Calculated properties

crystal, symmetry, system, theory, remark, result
HfTi2SiO8, Cmm2, at a pressure of 6 GPa, MACE-MPA-0 (machine-learned potential), -, cell volume per atom 10.1 Å³/atom
MgPt5, Cmmm, +0.75% uniaxial strain along [100], EAM (force field), -, total energy per atom referenced to zero strain 0.269 meV atom⁻¹; uniaxial normal stress (compression negative) 0.742 GPa
LaNiAs, I41md, -, r2SCAN meta-GGA, without LO-TO splitting, top zone-centre optical mode 240 cm^-1
LaLuNi6Cu4, P6/mmm, -, r2SCAN meta-GGA, -, cell volume per atom 13.9 Å³/atom